Calculated properties

* 4H-SiC, nitrogen in an interstitial position paired with nitrogen in an interstitial position, 4H polytype, q = -1, S = 1/2, ~C1: hybrid DFT (HSE06) (remark: this charge is never the stable one) net spin on all the C atoms 0.38 electrons, net spin on all the N atoms 0.45 electrons, net spin on all the Si atoms 0.17 electrons